{"compound": "Ge₄SSeTe₂", "space_group": "R3m, no. 160", "method": "r2SCAN meta-GGA", "formation energy [eV/atom]": -0.08}
{"compound": "IrPt₃", "space_group": "I4/mmm, no. 139", "method": "DFT-LDA", "remark": "doubtful: it includes the strain energy of another functional's geometry", "formation energy [eV/atom]": 0.09}
{"compound": "YInCu", "space_group": "I4mm", "method": "r2SCAN+SOC", "formation energy [eV/atom]": -0.29}
{"compound": "Mg3Zn4O7", "space_group": "R3m", "method": "DFT (PBEsol)", "formation energy [eV/atom]": -1.96}
{"compound": "TiIrRhAl", "space_group": "I-4m2", "method": "RPA@r2SCAN", "formation energy [eV/atom]": -1.01}
{"compound": "Ga3Al3TeSe2S3", "space_group": "P31m", "method": "r2SCAN+D3(BJ)", "formation energy [eV/atom]": -0.80}
{"compound": "Rh₂As₂SeS", "space_group": "P2₁, no. 4", "method": "HSE06 hybrid DFT", "formation energy [eV/atom]": -0.82}
{"compound": "Cd₂In₂O₅", "space_group": "R3m, no. 160", "method": "rev-vdW-DF2", "remark": "doubtful: it includes the strain energy of another functional's geometry", "formation energy [eV/atom]": -1.41}
{"compound": "SrMnRhAs₂", "space_group": "F222, no. 22", "method": "HSE06 hybrid DFT", "remark": "doubtful: it relaxed to a cell whose proportions differ from the given one's by over 8%", "formation energy [eV/atom]": -0.84}
{"compound": "Zr3TiSe2Te6", "space_group": "P2/m", "method": "r2SCAN meta-GGA", "remark": "doubtful: it includes the strain energy of another functional's geometry", "formation energy [eV/atom]": -1.12}
{"compound": "Cd₄SeSPo₂", "space_group": "I-4, no. 82", "method": "rVV10", "formation energy [eV/atom]": -0.40}
{"compound": "InGaPSb", "space_group": "Pmm2, no. 25", "method": "HSE06 hybrid DFT", "formation energy [eV/atom]": -0.24}